Crystal	Symmetry	System	Method	ΔE_O* (RPA) [eV]
Pd3Bi2Te2 (0001)	P3m1	sites: 1	RPA, on RPBE's structures	1.28
Pd2CuAg (102)	P4/mmm	-	RPA, on RPBE's structures	1.10